DFT results

## cubic RuAl (Pm-3m), germanium substituting for aluminum (Ge_Al)
GGA-PBEsol results
remark: not checked against measurements
relative formation energy of Ge (most stable site = 0) under extreme Ru-rich conditions, at which a native defect forms at no energy cost: 0.00 eV
relative formation energy of Ge (most stable site = 0) under extreme Al-rich conditions, at which a native defect forms at no energy cost: 0.00 eV
ΔE_f relative to the most stable Ge site (midpoint chemical potentials): 0.00 eV

## hexagonal VSi2 (P6222), germanium substituting for silicon (Ge_Si)
GGA-PBEsol results
remark: not checked against measurements
relative formation energy of Ge (most stable site = 0) under extreme V-rich conditions, at which a native defect forms at no energy cost: 0.00 eV
relative formation energy of Ge (most stable site = 0) under extreme Si-rich conditions, at which a native defect forms at no energy cost: 0.00 eV
ΔE_f relative to the most stable Ge site (midpoint chemical potentials): 0.00 eV

## hexagonal TaSi2 (P6222), germanium substituting for tantalum (Ge_Ta)
GGA-PBEsol results
remark: not checked against measurements
relative formation energy of Ge (most stable site = 0) under extreme Ta-rich conditions, at which a native defect forms at no energy cost: 6.26 eV
relative formation energy of Ge (most stable site = 0) under extreme Si-rich conditions, at which a native defect forms at no energy cost: 0.04 eV
ΔE_f relative to the most stable Ge site (midpoint chemical potentials): 3.15 eV

## tetragonal CuAl2 (I4/mcm), germanium substituting for copper (Ge_Cu)
RPBE results
remark: not checked against measurements
relative formation energy of Ge (most stable site = 0) under extreme Cu-rich conditions, at which a native defect forms at no energy cost: 1.12 eV
relative formation energy of Ge (most stable site = 0) under extreme Al-rich conditions, at which a native defect forms at no energy cost: 0.00 eV
ΔE_f relative to the most stable Ge site (midpoint chemical potentials): 0.55 eV

## tetragonal WSi2 (I4/mmm), germanium substituting for silicon (Ge_Si)
GGA-PBEsol results
remark: not checked against measurements
relative formation energy of Ge (most stable site = 0) under extreme W-rich conditions, at which a native defect forms at no energy cost: 0.00 eV
relative formation energy of Ge (most stable site = 0) under extreme Si-rich conditions, at which a native defect forms at no energy cost: 0.00 eV
ΔE_f relative to the most stable Ge site (midpoint chemical potentials): 0.00 eV

## orthorhombic PtSi (Pnma), germanium substituting for silicon (Ge_Si)
RPBE results
remark: not checked against measurements; the crystal distorts easily, so it may depend on the cell
relative formation energy of Ge (most stable site = 0) under extreme Pt-rich conditions, at which a native defect forms at no energy cost: 0.00 eV
relative formation energy of Ge (most stable site = 0) under extreme Si-rich conditions, at which a native defect forms at no energy cost: 0.00 eV
ΔE_f relative to the most stable Ge site (midpoint chemical potentials): 0.00 eV

## CoSi (P213), Ge on Si's site
RPBE results
remark: not checked against measurements
relative formation energy of Ge (most stable site = 0) under extreme Co-rich conditions, at which a native defect forms at no energy cost: 0.00 eV
relative formation energy of Ge (most stable site = 0) under extreme Si-rich conditions, at which a native defect forms at no energy cost: 0.00 eV
ΔE_f relative to the most stable Ge site (midpoint chemical potentials): 0.00 eV

## orthorhombic RhSi (Pnma), germanium substituting for silicon (Ge_Si)
RPBE results
remark: not checked against measurements
relative formation energy of Ge (most stable site = 0) under extreme Rh-rich conditions, at which a native defect forms at no energy cost: 0.00 eV
relative formation energy of Ge (most stable site = 0) under extreme Si-rich conditions, at which a native defect forms at no energy cost: 0.25 eV
ΔE_f relative to the most stable Ge site (midpoint chemical potentials): 0.00 eV